orthorhombic Ba2GaTeSe5 (Cmc21, no. 36) was studied in r²SCAN+rVV10, where its mean Bader basin volume V_Bader of Ba equals 26.9 Å^3, its mean Bader basin volume V_Bader of Ga equals 15.4 Å^3, its mean Bader basin volume V_Bader of Te equals 26.1 Å^3 and its mean Bader basin volume V_Bader of Se equals 34.0 Å^3.

Within r²SCAN, tetragonal Fe2CoPtN (P4/mmm, no. 123) is found to have a ΔE_f of -0.20 eV atom⁻¹.